First-principles data

Q: What does PET-OMat-S+D3(BJ) (machine-learned potential) give for BiSbSe2Te (R3m, #160)?
A: The Hill shear modulus is 16.69 GPa, the Hill-averaged Young's modulus is 42.47 GPa, the C11 is 65.17 GPa, the C12 is 20.30 GPa, the C13 is 22.60 GPa and the C33 is 32.85 GPa.

Q: What does PBEsol give for Al2Ga2InSb5 (R3m, #160)?
A: The ΔHf is -0.1 eV per atom.

Task: estimate the SevenNet-0 (machine-learned potential) result for a sheet of rhombohedral Bi2Se3 (R-3m) (1 layer) (remark: doubtful: it includes the strain energy of another functional's geometry).
Answer: ΔHf -0.4 eV per atom

Task: estimate the SevenNet-l3i5+D3(BJ) (machine-learned potential) result for a neutral Ga vacancy in wurtzite GaN (P63mc) (36-atom cell, N-rich).
Answer: ΔEf 6.1 eV

Task: estimate the SCAN result for Ga2InSb3(100) surface (I-4m2, #119) (film 8.9 angstroms in thickness).
Answer: E_vac − E_CBM 4.1 eV

Task: estimate the PBEsol result for a neutral vacant platinum site (next to 1 Ge, 2 Pd, 2 Pt and 5 Si) in PdPt3GeSi3 (Pm, #6) (32-site supercell, all Δμ = 0 relative to the elemental phases).
Answer: ΔEf 2.2 eV

Task: estimate the PBE result for NiCo2Si6(100) surface (Immm, #71) (film 7.6 angstroms in thickness).
Answer: specific surface energy 1.6 J/m²

Task: estimate the r2SCAN+D3(BJ) result for a sulfur substitutional on bromine in InOBr (Pmmn, #59) (25% S-doped).
Answer: cell spin magnetic moment 0.999 Bohr magnetons and largest local spin magnetic moment μ_spin 0.543 Bohr magnetons

Task: estimate the HSE06@PBE result for rutile MgF2(101) surface (film 7.7 angstroms in thickness).
Answer: ionization potential 10.2 eV

Q: What does PBE give for Zn2HgCdS4(010) surface (Cm, #8) (film 9.9 angstroms in thickness)?
A: The ionization potential is 5.7 eV.

Task: estimate the PBE result for the (10-11) surface of Ta2VN3 (P-62m) (7.2 Å film).
Answer: DOS within ~0.2 eV of EF 0.484 states/eV per atom

Task: estimate the PBEsol result for ZrTi2CN2 (I4/mmm, #139).
Answer: ΔHf -1.5 eV per atom

Q: What does LDA give for Cd2SiO4 (Pbam, #55)?
A: The calculated band gap is 1.3 eV.

Q: What does rev-vdW-DF2 give for an ultrathin sheet of BN (P-6m2, #187) (number of layers: 4) (remark: doubtful)?
A: The E_vac − E_CBM is 1.7 eV.
Experimentally, BN (cubic, F-43m) has an electron affinity of -0.3 eV.

Q: What does PBEsol give for NbTaC2(110) surface (P4/mmm, #123) (film 8.9 angstroms in thickness)?
A: The specific surface energy is 1.8 J/m².

Task: estimate the PBEsol result for the (110) surface of L10 CoNi (P4/mmm) (10.3 Å film).
Answer: DOS within ~0.2 eV of EF 1.272 states/eV per atom, spin polarisation in the vicinity of the Fermi level -77.56 % and largest local spin magnetic moment μ_spin 1.885 Bohr magnetons

Q: What does SCAN give for SnCa2PBr3 (P4/mmm, #123)?
A: The DOS within ~0.4 eV of EF is 0.096 states/eV per atom.

Q: What does BLYP give for TiSiO4(100) surface (Cmmm, #65) (film 15.7 angstroms in thickness) (remark: doubtful: it includes the strain energy of another functional's geometry)?
A: The specific surface energy is 0.6 J/m².

Task: estimate the LDA result for the neutral lithium interstitial in Zn2SSe (P-4m2, #115) (32-site supercell, all Δμ = 0 relative to the elemental phases) (remark: doubtful: it includes the strain energy of another functional's geometry).
Answer: ΔEf 0.0 eV

Task: estimate the MACE-MPA-0+D3(BJ) (machine-learned potential) result for AlGaYN3 (P21, #4).
Answer: ΔHf -1.3 eV per atom

Task: estimate the LDA result for an arsenic substitutional on tellurium (next to 1 Cd and 3 Hg) in HgCd2STe2 (P3m1, #156) (substituted fraction x = 1/8).
Answer: calculated ε(lowest unoccupied) − ε(highest occupied) 0.000 eV

Task: estimate the PBE+D3(BJ) result for Ge6SiC3 (Cm, #8) (remark: doubtful: it includes the strain energy of another functional's geometry).
Answer: energy of mixing ΔE_mix (reference states: Ge3Si2 and Ge3C2, both in space group Cm) -20.17 meV per atom

Task: estimate the LDA result for FePI (Pmn21).
Answer: calculated largest energy gap near the Fermi level 0.380 eV and calculated ε(lowest unoccupied) − ε(highest occupied) 0.380 eV

Q: What does PET-MAD-S 1.6+D3(BJ) (machine-learned potential) give for In3AlSc2N6 (Cm, #8)?
A: The V/N is 14 Å^3/atom.